First-principles data

* cubic TiMg6O8 (space group Fm-3m, no. 225): DD-r2SCANH DD-r2SCANH minimum direct gap minus fundamental gap 0.03 eV
* tetragonal Al2SiTe (space group I-42d, no. 122): DD-r2SCANH with spin-orbit coupling DD-r2SCANH minimum direct gap minus fundamental gap 0.00 eV
* triclinic Li2W2O7 (lithium ditungstate) (space group P-1, no. 2): DD-r2SCANH with spin-orbit coupling DD-r2SCANH minimum direct gap minus fundamental gap 0.06 eV
* orthorhombic CNSF5 (space group Pnma, no. 62): DD-r2SCANH DD-r2SCANH minimum direct gap minus fundamental gap 0.00 eV
* tetragonal BiMgK (space group P4/nmm, no. 129): DD-r2SCANH with spin-orbit coupling DD-r2SCANH minimum direct gap minus fundamental gap 0.00 eV
* tetragonal Cu2SrGeS4 (space group I-42m, no. 121): DD-r2SCANH with spin-orbit coupling DD-r2SCANH minimum direct gap minus fundamental gap 0.00 eV
* orthorhombic ZnMg3Te4 (space group Pmm2, no. 25): DD-r2SCANH with spin-orbit coupling DD-r2SCANH minimum direct gap minus fundamental gap 0.00 eV
* chalcopyrite copper aluminium diselenide: DD-r2SCANH with spin-orbit coupling DD-r2SCANH minimum direct gap minus fundamental gap 0.00 eV